DFT results

We ran LDA on AlCl3 (C2/m) and found that its ΔH_f is -1.90 eV atom⁻¹. In experiments on it, the formation enthalpy is -704 kJ/mol (monoclinic, 298.15 K).
When the (11-20) surface plane of AuSbTe2 (R3m) (6.2 Å thick) is calculated with PBE, the γ_surf is 0.26 J/m².
We ran AM05 on HfTi2C3 (P-3m1) and found that its electronic DOS in a window of about ±0.4 eV centered on the Fermi energy is 0.159 states/eV per atom.
We ran r2SCAN on a N-on-O substitution (NO) in HfZrCO (R3m) (site fraction 1/7) and found that its electronic DOS in a window of about ±0.4 eV centered on the Fermi energy is 0.268 states/eV per atom.
When Cs2Au2I5Br (Fmm2) is calculated with PBE, the volume per atom is 43.7 Å^3/atom.
When a nanosheet of Bi2InSbTe6 is calculated with HSE06@PBE (remark: doubtful), the VBM depth below vacuum is 5.21 eV.
When Cd2ZnS3 (C2) is calculated with r2SCAN, the volume per atom is 23.3 Å^3/atom.
When TaNbC2 (C2) is calculated with BLYP, the electronic DOS in a window of about ±0.4 eV centered on the Fermi energy is 0.583 states/eV per atom.
We ran PBEsol on the (11-20) surface plane of MoRu (P-6m2) (12.3 Å thick) and found that its E_vac − E_F is 4.27 eV.
We ran PET-MAD-S 1.6 (machine-learned potential) on a B-on-C substitution (BC) in Ti4InAlC2 (P-6m2) (site fraction 1/8) and found that its substitutional energy is 1.59 eV.
When the (010) surface of Ge2SeTe (Cm) (4.0 Å film) is calculated with PBEsol, the conduction band minimum below the vacuum level is 4.08 eV.
We ran r2SCAN+D3(BJ) on the (0 0 1) surface plane of Mg2Ag (I4/mmm) (15.1 Å thick) (remark: doubtful: the k-mesh, or the interpolation on it, may be too coarse) and found that its E_vac − E_F is 3.34 eV.